First-principles data

With optB88-vdW, we obtain for cubic SrTaO₃ a B0 of 190 GPa. With Stillinger-Weber (force field), we obtain for Hg₃SSeTe (P3m1) a B0 of 51 GPa. Calculations on Hg₄SSeTe₂ (P3m1) with PET-OMat-S (machine-learned potential) yield a B0 of 38 GPa. With PBEsol, we obtain for PbHgTe₂ (P4/mmm) a B0 of 47 GPa.